Simulation summary

At the ωB97M-V//r²SCAN+rVV10 level, the reaction O-H* + O-Mn(iPr-amd)* → (O)2Mn* + HiPr-amd (later ligand exchange; following O-H* + Mn(iPr-amd)2 → O-Mn(iPr-amd)* + HiPr-amd; the grafted Mn is bonded to one O and one OH of the surface; iPr-amd = N,N'-diisopropylacetamidinato) on amorphous SiO<sub>2</sub> surface with an OH density of 4.1 nm⁻² (A = 1.45 nm² per surface cell) (remark: r2SCAN+rVV10 missed its lab check on barriers; a second program differs on some of this step's energies; one patch of a glass that a learned potential made) shows an activation barrier of 0.26 eV, a reverse barrier (from the adsorbed products) of 0.65 eV and an overall barrier (largest rise from any state to a later one, desorption included) of 2.00 eV.

At the RPBE//r²SCAN+rVV10 level, the etch step (*Ge)(*GeH)2GeCl + HCl(g) → (*GeH)2GeCl2 + *GeH (HCl breaking the Ge-Ge back bond) on Ge(110) with a monolayer of H (one on each outermost Ge atom) (simulation cell of 1.36 nm²) (remark: r2SCAN+rVV10 missed its lab check on barriers) shows an activation barrier (from the adsorbed state) of 1.93 eV, a transition-state energy (relative to the separated reactants) of 1.95 eV and a reverse barrier of 1.78 eV.

At the r²SCAN+rVV10 level, the reaction GeH3C4H9(g) → GeH2C4H9* + H* (dissociative adsorption) at neighbouring atoms of two dimers in one row (bare Si and bare Si) on clean Si(001)-(2×1) surface (in-plane supercell area of 2.36 nm²) (remark: this method missed its lab check on barriers; a state with two lone dangling bonds may have a lower, spin-polarized form) shows an activation barrier (from the adsorbed state) of 0.38 eV, a transition-state energy (relative to the separated reactants) of -0.46 eV, a reverse barrier of 2.02 eV and an overall barrier (largest rise from any state to a later one) of 0.38 eV.

At the ωB97M-V//r²SCAN+rVV10 level, the reaction CH3* + H* → CH4(g) (recombinative desorption) at two bonded surface atoms (In-CH3 and As-H) on otherwise clean InAs(110) surface (A = 1.57 nm² per surface cell) (remark: r2SCAN+rVV10 missed its lab check on barriers) shows an activation barrier of 1.80 eV and a reverse barrier (from the adsorbed products) of 2.37 eV.